DFT results

hybrid DFT (HSE06) run on anatase TiO2, cobalt replacing titanium (Co_Ti), charge 0, spin 1/2, about C2v symmetry, nucleus: Ti with 6 O at 1.94 to 1.96 Å, 3.74 Å from the atom with the most spin, mean of 2 alike (remark: hardly checked against measurements for such a metal; a lower, rearranged state exists) finished: ⁴⁷Ti principal hyperfine coupling constant (smallest in magnitude) = -1.64 MHz, intermediate-magnitude principal value of the ⁴⁷Ti hyperfine tensor = -1.70 MHz, ⁴⁷Ti principal hyperfine coupling constant (largest in magnitude) = -2.74 MHz, core-polarization contribution to the ⁴⁷Ti isotropic hyperfine coupling = 0.21 MHz
hybrid DFT (HSE06) run on wurtzite AlN, silicon replacing aluminum next to titanium replacing aluminum (Si_Al–Ti_Al), charge +1, spin 1/2, about C1 symmetry, nucleus: Ti with 4 N at 1.95 to 2.06 Å, part of the defect and with the most spin (remark: transition-metal guests' couplings missed their lab check; much of the isotropic part may be the PAW potential's error; the orbital term is left out, and may be large) finished: ⁴⁷Ti principal hyperfine coupling constant (smallest in magnitude) = 18.5 MHz, intermediate-magnitude principal value of the ⁴⁷Ti hyperfine tensor = 22.1 MHz, ⁴⁷Ti principal hyperfine coupling constant (largest in magnitude) = 68.0 MHz, core-polarization contribution to the ⁴⁷Ti isotropic hyperfine coupling = 55.5 MHz
hybrid DFT (HSE06) run on HfSiO4 in I41/amd, Ti on Hf's site next to a vacancy of O, charge +1, spin 1/2, about Cs symmetry, nucleus: Ti with 7 O at 2.02 to 2.50 Å, part of the defect and with the most spin (remark: transition-metal guests' couplings missed their lab check; much of the isotropic part may be the PAW potential's error; the orbital term is left out, and may be large) finished: ⁴⁷Ti principal hyperfine coupling constant (smallest in magnitude) = 18.1 MHz, intermediate-magnitude principal value of the ⁴⁷Ti hyperfine tensor = 41.2 MHz, ⁴⁷Ti principal hyperfine coupling constant (largest in magnitude) = 80.2 MHz, core-polarization contribution to the ⁴⁷Ti isotropic hyperfine coupling = 62.0 MHz
hybrid DFT (HSE06) run on tetragonal SrTiO3, manganese replacing titanium (Mn_Ti), charge -1, spin 2, about C1 symmetry, nucleus: Ti with 6 O at 1.80 to 2.05 Å, 3.89 Å from the atom with the most spin (remark: hardly checked against measurements for such a metal; some of the distortion may be the host's own) finished: ⁴⁷Ti principal hyperfine coupling constant (smallest in magnitude) = -0.64 MHz, intermediate-magnitude principal value of the ⁴⁷Ti hyperfine tensor = -0.68 MHz, ⁴⁷Ti principal hyperfine coupling constant (largest in magnitude) = -1.28 MHz, core-polarization contribution to the ⁴⁷Ti isotropic hyperfine coupling = 0.37 MHz
hybrid DFT (HSE06) run on monoclinic HfO2 in P21/c, Lu on Hf's site next to Ti on Hf's site, charge 0, spin 1/2, about C1 symmetry, nucleus: Ti with 7 O at 1.82 to 2.24 Å, part of the defect, 2.08 Å from the atom with the most spin (remark: transition-metal guests' couplings missed their lab check; much of the isotropic part may be the PAW potential's error; the orbital term is left out, and may be large) finished: ⁴⁷Ti principal hyperfine coupling constant (smallest in magnitude) = 2.74 MHz, intermediate-magnitude principal value of the ⁴⁷Ti hyperfine tensor = 3.41 MHz, ⁴⁷Ti principal hyperfine coupling constant (largest in magnitude) = 3.63 MHz, core-polarization contribution to the ⁴⁷Ti isotropic hyperfine coupling = -1.79 MHz